First-principles data

formula; symmetry; theory; remark; result
ZnCd2WN4 (zinc cadmium tungsten nitride); Pc, No. 7; r2SCAN; -; "shortest bond length from W to its first coordination sphere 1.866 Å; longest center-to-vertex distance in the W coordination polyhedron 1.891 Å"
WMoGeSi3; Pm, No. 6; PBEsol; -; "shortest bond length from W to its first coordination sphere 2.591 Å; longest center-to-vertex distance in the W coordination polyhedron 2.719 Å"
WReSnSe6 (tungsten rhenium tin selenide); Cm, No. 8; PBE+D3(BJ); -; "shortest bond length from W to its first coordination sphere 2.534 Å; longest center-to-vertex distance in the W coordination polyhedron 2.629 Å"
W4S7Se; Pm, No. 6; PBE+D3(BJ); -; "shortest bond length from W to its first coordination sphere 2.401 Å; longest center-to-vertex distance in the W coordination polyhedron 2.531 Å"
TiWO5 (titanium tungsten oxide); Cc, No. 9; PBE; -; "shortest bond length from W to its first coordination sphere 1.780 Å; longest center-to-vertex distance in the W coordination polyhedron 2.166 Å"
W2MoSi6; C2/m; PBEsol; -; "shortest bond length from W to its first coordination sphere 2.606 Å; longest center-to-vertex distance in the W coordination polyhedron 2.622 Å"
intermetallic W3Re; P2/m, No. 10; PBEsol; -; "shortest bond length from W to its first coordination sphere 2.701 Å; longest center-to-vertex distance in the W coordination polyhedron 2.723 Å"
intermetallic AlW3Mo4; P2, No. 3; r2SCAN; -; "shortest bond length from W to its first coordination sphere 2.687 Å; longest center-to-vertex distance in the W coordination polyhedron 2.760 Å"
HfWO5 (hafnium tungsten oxide); Pm, No. 6; PBE; -; "shortest bond length from W to its first coordination sphere 1.802 Å; longest center-to-vertex distance in the W coordination polyhedron 2.110 Å"
WMoO6 (tungsten molybdenum oxide); P2_1, No. 4; PBEsol; doubtful; "shortest bond length from W to its first coordination sphere 1.768 Å; longest center-to-vertex distance in the W coordination polyhedron 2.141 Å"
TaWS4 (tantalum tungsten sulfide); Cm, No. 8; PBE+D3(BJ); -; "shortest bond length from W to its first coordination sphere 2.405 Å; longest center-to-vertex distance in the W coordination polyhedron 2.427 Å"
WO3; P4/nmm; PBE; doubtful; shortest bond length from W to its first coordination sphere 1.769 Å
WMoTe4 (tungsten molybdenum telluride); Cm, No. 8; rev-vdW-DF2; -; "shortest bond length from W to its first coordination sphere 2.738 Å; longest center-to-vertex distance in the W coordination polyhedron 2.744 Å"
SnWO5 (tin tungsten oxide); Pm, No. 6; PBEsol; -; "shortest bond length from W to its first coordination sphere 1.799 Å; longest center-to-vertex distance in the W coordination polyhedron 2.044 Å"
intermetallic W3Mo; P2/m, No. 10; PBE; -; "shortest bond length from W to its first coordination sphere 2.746 Å; longest center-to-vertex distance in the W coordination polyhedron 2.760 Å"
intermetallic WMo5; C2/m, No. 12; r2SCAN; -; "shortest bond length from W to its first coordination sphere 2.733 Å; longest center-to-vertex distance in the W coordination polyhedron 2.737 Å"
WGeSi; Cm, No. 8; r2SCAN; -; "shortest bond length from W to its first coordination sphere 2.614 Å; longest center-to-vertex distance in the W coordination polyhedron 2.724 Å"
Ca2WMoO8 (calcium tungsten molybdenum oxide); C2, No. 5; PBE; -; "shortest bond length from W to its first coordination sphere 1.810 Å; longest center-to-vertex distance in the W coordination polyhedron 1.891 Å"
W3Mo2Si10 (tungsten molybdenum silicide); C2/m, No. 12; PBEsol; -; "shortest bond length from W to its first coordination sphere 2.605 Å; longest center-to-vertex distance in the W coordination polyhedron 2.619 Å"
W2S3Se; Cm, No. 8; PBE+D3(BJ); -; "shortest bond length from W to its first coordination sphere 2.403 Å; longest center-to-vertex distance in the W coordination polyhedron 2.532 Å"
CdZnW2O8 (cadmium zinc tungsten oxide); P2, No. 3; PBE; -; "shortest bond length from W to its first coordination sphere 1.801 Å; longest center-to-vertex distance in the W coordination polyhedron 2.120 Å"
W4SSe6Te; Cm; r2SCAN+D3(BJ); -; "shortest bond length from W to its first coordination sphere 2.406 Å; longest center-to-vertex distance in the W coordination polyhedron 2.706 Å"
WC3O8; C2, No. 5; PBEsol; -; "shortest bond length from W to its first coordination sphere 1.957 Å; longest center-to-vertex distance in the W coordination polyhedron 1.970 Å"
intermetallic Nb2W2Mo; Cm, No. 8; r2SCAN; -; "shortest bond length from W to its first coordination sphere 2.758 Å; longest center-to-vertex distance in the W coordination polyhedron 2.799 Å"
Na6SiWO8; P2, No. 3; PBEsol; -; "shortest bond length from W to its first coordination sphere 1.851 Å; longest center-to-vertex distance in the W coordination polyhedron 1.878 Å"